DFT results

Within r2SCAN meta-GGA, Zn5RuZr6 (space group Cmmm) is found to have a Drude plasma energy ħΩ_p of 1.53 eV, an rms Fermi velocity ⟨v_F²⟩^(1/2) of 2.77 ×10⁵ m/s, a resistivity–mean free path product (ρλ) of 62.8 ×10⁻¹⁶ Ω m², a minimum unscreened plasma frequency of 1.29 eV, a maximum plasma frequency of 1.65 eV and a ρλ product along the best axis of 53.8 ×10⁻¹⁶ Ω m². Sr3Al3NbSi2O14 (space group P321) was studied in r2SCAN meta-GGA, where its Al 3p orbital occupancy per atom equals 0.7, its Al 3p-band center vs. VBM (occupied states) equals -3.37 eV, its Nb 4d orbital occupancy per atom equals 2.5, its Nb 4d-band center vs. VBM (occupied states) equals -3.37 eV, its Si 3p orbital occupancy per atom equals 0.9 and its Si 3p-band center vs. VBM (occupied states) equals -3.87 eV.